Calculated properties

initially bare Mo(100), after adsorbing 5.1 H per nm², 0.79 nm² cell by r²SCAN+rVV10 (remark: a rebuilt layer, which a real surface needn't reach; r2SCAN+rVV10's magnetism here may be an artefact) -> mean Bader charge (added H bonded to 2 Mo) -0.48 e, mean H-Mo bond length (added H bonded to 2 Mo) 1.903 Å